{"compound": "GaIn3SeS3", "space_group": "Pm", "system": "neutral S vacancy defect (next to 3 In), 32-atom cell, from the pure elements", "method": "r2SCAN+D3(BJ)-ATM", "remark": "doubtful: it relaxed to a cell whose proportions differ from the given one's by over 8%", "formation energy [eV]": 2.63}
{"compound": "Zr3C2", "space_group": "R-3m", "system": "neutral H interstitial, 35-atom cell, C-rich", "method": "HSE06", "remark": "doubtful: it includes the strain energy of another functional's geometry", "formation energy [eV]": -0.79}
{"compound": "V5TiSb2", "space_group": "P-4m2", "system": "neutral Sb-on-Ti antisite, 32-atom cell, from the pure elements", "method": "PBEsol", "formation energy [eV]": 2.53}
{"compound": "ScCoAl5", "space_group": "P4/mmm", "system": "neutral Al vacancy (12-fold site), 28-atom cell, from the pure elements", "method": "r²SCAN", "formation energy [eV]": 2.01}
{"compound": "Ru5VTa2", "space_group": "Pbam", "system": "neutral vanadium vacancy defect, 32-atom cell, from the pure elements", "method": "HSE06", "remark": "doubtful: it includes the strain energy of another functional's geometry", "formation energy [eV]": 4.50}
{"compound": "FeRb2Se2O6", "space_group": "R-3m", "system": "neutral O interstitial, 44-atom cell, from the pure elements", "method": "HSE06", "remark": "doubtful: it includes the strain energy of another functional's geometry", "formation energy [eV]": 1.43}
{"compound": "Al8MgSr3", "space_group": "R3m", "system": "neutral Mg vacancy defect, 48-atom cell, from the pure elements", "method": "r²SCAN", "remark": "doubtful", "formation energy [eV]": 0.55}
{"compound": "Ti4CrCN4", "space_group": "R-3m", "system": "neutral H interstitial, 40-atom cell, from the pure elements", "method": "r²SCAN", "formation energy [eV]": 1.65}
{"compound": "SnPd5Si", "space_group": "P4/mmm", "system": "neutral Pd vacancy defect (12-fold site), 28-atom cell, from the pure elements", "method": "HSE06", "remark": "doubtful: it includes the strain energy of another functional's geometry", "formation energy [eV]": 1.59}
{"compound": "Sn2Ag2Mg2Sr", "space_group": "R-3m", "system": "neutral Sr-on-Mg antisite, 28-atom cell, from the pure elements", "method": "PBEsol", "formation energy [eV]": 0.51}
{"compound": "Ga5In2P4As3", "space_group": "Cm", "system": "neutral In vacancy defect (site 1 of 2), 28-atom cell, from the pure elements", "method": "LDA", "remark": "doubtful: it includes the strain energy of another functional's geometry", "formation energy [eV]": 3.75}
{"compound": "OsBa2HO6", "space_group": "Cm", "system": "neutral O vacancy defect (site 4 of 5), 30-atom cell, from the pure elements", "method": "PBEsol", "remark": "not the ground state; doubtful: the cell isn't fully relaxed", "formation energy [eV]": 3.42}
{"compound": "TiNb4TaC6", "space_group": "P1", "system": "neutral C vacancy (next to 4 Nb and 2 Ta), 36-atom cell, from the pure elements", "method": "PBEsol", "formation energy [eV]": 0.20}
{"compound": "CoNi2Ga6", "space_group": "P-3m1", "system": "neutral Co-on-Ni antisite, 36-atom cell, from the pure elements", "method": "HSE06", "remark": "doubtful: it includes the strain energy of another functional's geometry", "formation energy [eV]": 1.10}
{"compound": "Y9Al3N2", "space_group": "P-3m1", "system": "neutral Al-on-N antisite, 28-atom cell, from the pure elements", "method": "PET-MAD-S 1.6 (machine-learned potential)", "formation energy [eV]": 7.66}
{"compound": "BiInRbH", "space_group": "R3m", "system": "neutral Bi-on-In antisite, 32-atom cell, from the pure elements", "method": "PBEsol", "remark": "doubtful", "formation energy [eV]": 0.94}
{"compound": "SnCdSe2", "space_group": "P-1", "system": "neutral Cd-on-Sn antisite (site 2 of 2), 24-atom cell, from the pure elements", "method": "GAM", "formation energy [eV]": -0.11}
{"compound": "Mo3WS3Te5", "space_group": "Pm", "system": "neutral Mo vacancy defect (site 3 of 3), 24-atom cell, from the pure elements", "method": "SCAN+rVV10", "remark": "doubtful: it includes the strain energy of another functional's geometry", "formation energy [eV]": 3.97}
{"compound": "In8Te4Se3S", "space_group": "Pm", "system": "neutral In vacancy defect (site 6 of 8), 32-atom cell, from the pure elements", "method": "rVV10", "formation energy [eV]": 2.61}
{"compound": "MoRb4S4", "space_group": "P-43m", "system": "neutral S vacancy defect, 36-atom cell, from the pure elements", "method": "PET-OMat-S+D3(BJ) (machine-learned potential)", "formation energy [eV]": 3.49}
{"compound": "Mg3La2Zn3", "space_group": "R3m", "system": "neutral La-on-Mg antisite (next to 4 La, 4 Mg and 6 Zn), 32-atom cell, from the pure elements", "method": "PBEsol", "formation energy [eV]": 0.99}
{"compound": "AlGa4In3P8", "space_group": "Pm", "system": "neutral Ga-on-In antisite (site 1 of 3), 32-atom cell, from the pure elements", "method": "PBEsol", "formation energy [eV]": -0.44}
{"compound": "Sn2CuPt9", "space_group": "P4/mmm", "system": "neutral Sn vacancy defect, 24-atom cell, from the pure elements", "method": "SevenNet-0 (machine-learned potential)", "formation energy [eV]": 2.26}
{"compound": "ScCsS2", "space_group": "R3m", "system": "neutral S vacancy defect (site 1 of 2), 28-atom cell, from the pure elements", "method": "r²SCAN", "formation energy [eV]": 4.77}
{"compound": "GaIn2N3", "space_group": "R3", "system": "neutral Ga vacancy defect (site 2 of 2), 24-atom cell, from the pure elements", "method": "PBEsol", "formation energy [eV]": 7.26}
{"compound": "Zn3Cd3S4Se2", "space_group": "P1", "system": "neutral Cd vacancy defect (next to 2 S and 2 Se), 36-atom cell, from the pure elements", "method": "PET-OMat-S (machine-learned potential)", "formation energy [eV]": 3.23}
{"compound": "Cd8SSeTe6", "space_group": "R3m", "system": "neutral S-on-Te antisite (site 4 of 6), 48-atom cell, from the pure elements", "method": "r2SCAN+D3(BJ)+SOC", "remark": "doubtful: it includes the strain energy of another functional's geometry", "formation energy [eV]": -0.43}
{"compound": "GaHf4N2", "space_group": "P21/m", "system": "neutral Hf vacancy defect (3-fold site), 28-atom cell, from the pure elements", "method": "vdW-DF2", "remark": "doubtful: it includes the strain energy of another functional's geometry", "formation energy [eV]": 0.76}
{"compound": "InCaO2Cl", "space_group": "C2/m", "system": "neutral Cl vacancy defect, 30-atom cell, from the pure elements", "method": "HSE06", "remark": "doubtful: it includes the strain energy of another functional's geometry", "formation energy [eV]": 4.22}
{"compound": "Zn3AgPt12", "space_group": "P4/mmm", "system": "neutral Pt vacancy defect (site 4 of 5), 32-atom cell, from the pure elements", "method": "PBEsol", "formation energy [eV]": 1.12}
{"compound": "PdNa2H4", "space_group": "I4/mmm", "system": "neutral Na vacancy defect, 28-atom cell, from the pure elements", "method": "HSE06", "remark": "doubtful: it includes the strain energy of another functional's geometry", "formation energy [eV]": 4.31}
{"compound": "La5AgTe8", "space_group": "I-4", "system": "neutral Ag-on-Te antisite (site 1 of 2), 28-atom cell, from the pure elements", "method": "rev-vdW-DF2", "remark": "doubtful: it includes the strain energy of another functional's geometry", "formation energy [eV]": 2.45}